First-principles data

When an isolated pair of neutral He and Br atoms (lowest electronic state found) is calculated with scalar-relativistic r²SCAN, the highest occupied orbital energy (0.3 Å apart) is -2.39 eV, the highest occupied orbital energy (0.35 Å apart) is -2.40 eV, the highest occupied orbital energy (0.4 Å apart) is -2.42 eV, the highest occupied orbital energy (0.45 Å apart) is -2.49 eV, the highest occupied orbital energy (0.5 Å apart) is -2.59 eV and the highest occupied orbital energy (0.6 Å apart) is -2.76 eV.

We ran scalar-relativistic r²SCAN on an isolated neutral Ne–Zn atom pair (in the lowest electronic state located) and found that its highest occupied orbital energy (0.15 Å apart) is -2.51 eV, its highest occupied orbital energy (0.2 Å apart) is -2.92 eV, its highest occupied orbital energy (0.25 Å apart) is -3.07 eV, its highest occupied orbital energy (0.3 Å apart) is -4.92 eV, its highest occupied orbital energy (0.35 Å apart) is -4.57 eV and its highest occupied orbital energy (0.4 Å apart) is -4.18 eV.

When an isolated Al⁰–Al⁰ atom pair (in the lowest electronic state located) is calculated with scalar-relativistic r²SCAN, the highest occupied orbital energy (0.1 Å apart) is -2.49 eV, the highest occupied orbital energy (0.125 Å apart) is -1.65 eV, the highest occupied orbital energy (0.15 Å apart) is -1.35 eV, the highest occupied orbital energy (0.2 Å apart) is -4.14 eV, the highest occupied orbital energy (0.25 Å apart) is -4.70 eV and the highest occupied orbital energy (0.3 Å apart) is -5.18 eV.

We ran scalar-relativistic r²SCAN on an isolated neutral Cl–Pt atom pair (in the lowest electronic state located) and found that its highest occupied orbital energy (0.7 Å apart) is -3.19 eV, its highest occupied orbital energy (0.8 Å apart) is -5.90 eV, its highest occupied orbital energy (0.9 Å apart) is -6.30 eV, its highest occupied orbital energy (1 Å apart) is -5.80 eV, its highest occupied orbital energy (1.1 Å apart) is -5.40 eV and its highest occupied orbital energy (1.2 Å apart) is -5.19 eV.

We ran scalar-relativistic r²SCAN on an isolated pair of neutral Ca and Lu atoms (lowest electronic state found) and found that its highest occupied orbital energy (2.2 Å apart) is -2.88 eV, its highest occupied orbital energy (2.4 Å apart) is -3.05 eV, its highest occupied orbital energy (2.6 Å apart) is -3.12 eV and its highest occupied orbital energy (2.8 Å apart) is -3.19 eV.

We ran scalar-relativistic r²SCAN on an isolated neutral O–Tc atom pair (in the lowest electronic state located) and found that its highest occupied orbital energy (0.15 Å apart) is -4.84 eV, its highest occupied orbital energy (0.2 Å apart) is -2.88 eV, its highest occupied orbital energy (0.25 Å apart) is -2.96 eV, its highest occupied orbital energy (0.3 Å apart) is -3.02 eV, its highest occupied orbital energy (0.35 Å apart) is -3.07 eV and its highest occupied orbital energy (0.4 Å apart) is -3.09 eV.

We ran scalar-relativistic r²SCAN on an isolated neutral P–W atom pair (in the lowest electronic state located) and found that its highest occupied orbital energy (1.2 Å apart) is -3.69 eV, its highest occupied orbital energy (1.3 Å apart) is -4.64 eV, its highest occupied orbital energy (1.4 Å apart) is -4.18 eV, its highest occupied orbital energy (1.5 Å apart) is -4.77 eV, its highest occupied orbital energy (1.6 Å apart) is -4.70 eV and its highest occupied orbital energy (1.8 Å apart) is -4.81 eV.

We ran scalar-relativistic r²SCAN on an isolated neutral Sb–Cs atom pair (in the lowest electronic state located) and found that its highest occupied orbital energy (1.4 Å apart) is -4.09 eV, its highest occupied orbital energy (1.5 Å apart) is -4.09 eV, its highest occupied orbital energy (1.6 Å apart) is -4.08 eV, its highest occupied orbital energy (1.8 Å apart) is -4.02 eV, its highest occupied orbital energy (2 Å apart) is -3.92 eV and its highest occupied orbital energy (2.2 Å apart) is -3.80 eV.

When an isolated neutral B–Tc atom pair (in the lowest electronic state located) is calculated with scalar-relativistic r²SCAN, the highest occupied orbital energy (0.125 Å apart) is -5.17 eV, the highest occupied orbital energy (0.15 Å apart) is -5.20 eV, the highest occupied orbital energy (0.2 Å apart) is -5.25 eV, the highest occupied orbital energy (0.25 Å apart) is -5.08 eV, the highest occupied orbital energy (0.3 Å apart) is -4.89 eV and the highest occupied orbital energy (0.35 Å apart) is -4.56 eV.

We ran scalar-relativistic r²SCAN on an isolated pair of neutral Al and S atoms (lowest electronic state found) and found that its highest occupied orbital energy (1.5 Å apart) is -5.71 eV, its highest occupied orbital energy (1.6 Å apart) is -5.97 eV and its highest occupied orbital energy (1.8 Å apart) is -6.36 eV.

We ran scalar-relativistic r²SCAN on an isolated neutral Xe–Os atom pair (in the lowest electronic state located) and found that its highest occupied orbital energy (1.5 Å apart) is -4.80 eV, its highest occupied orbital energy (1.6 Å apart) is -4.29 eV, its highest occupied orbital energy (1.8 Å apart) is -4.20 eV, its highest occupied orbital energy (2 Å apart) is -4.14 eV, its highest occupied orbital energy (2.2 Å apart) is -4.63 eV and its highest occupied orbital energy (2.4 Å apart) is -4.47 eV.

We ran scalar-relativistic r²SCAN on an isolated pair of neutral Pt and Pb atoms (lowest electronic state found) and found that its highest occupied orbital energy (1.6 Å apart) is -4.43 eV, its highest occupied orbital energy (1.8 Å apart) is -5.10 eV, its highest occupied orbital energy (2 Å apart) is -5.35 eV and its highest occupied orbital energy (2.2 Å apart) is -5.21 eV.

When an isolated neutral B–F atom pair (in the lowest electronic state located) is calculated with scalar-relativistic r²SCAN, the highest occupied orbital energy (0.05 Å apart) is -5.02 eV, the highest occupied orbital energy (0.07 Å apart) is -5.39 eV, the highest occupied orbital energy (0.1 Å apart) is -5.66 eV, the highest occupied orbital energy (0.125 Å apart) is -5.20 eV, the highest occupied orbital energy (0.15 Å apart) is -4.79 eV and the highest occupied orbital energy (0.2 Å apart) is -4.27 eV.

We ran scalar-relativistic r²SCAN on an isolated neutral Br–I atom pair (in the lowest electronic state located) and found that its highest occupied orbital energy (0.7 Å apart) is -3.77 eV, its highest occupied orbital energy (0.8 Å apart) is -3.77 eV, its highest occupied orbital energy (0.9 Å apart) is -3.92 eV, its highest occupied orbital energy (1 Å apart) is -4.11 eV, its highest occupied orbital energy (1.1 Å apart) is -4.28 eV and its highest occupied orbital energy (1.2 Å apart) is -4.41 eV.

We ran scalar-relativistic r²SCAN on an isolated neutral S–K atom pair (in the lowest electronic state located) and found that its highest occupied orbital energy (0.45 Å apart) is -1.53 eV, its highest occupied orbital energy (0.5 Å apart) is -1.87 eV, its highest occupied orbital energy (0.6 Å apart) is -2.64 eV, its highest occupied orbital energy (0.7 Å apart) is -3.78 eV, its highest occupied orbital energy (0.8 Å apart) is -3.21 eV and its highest occupied orbital energy (0.9 Å apart) is -2.48 eV.

When an isolated neutral Sc–Ni atom pair (in the lowest electronic state located) is calculated with scalar-relativistic r²SCAN, the highest occupied orbital energy (1.1 Å apart) is -3.02 eV, the highest occupied orbital energy (1.2 Å apart) is -2.99 eV, the highest occupied orbital energy (1.3 Å apart) is -2.93 eV, the highest occupied orbital energy (1.4 Å apart) is -3.28 eV, the highest occupied orbital energy (1.5 Å apart) is -3.33 eV and the highest occupied orbital energy (1.6 Å apart) is -3.37 eV.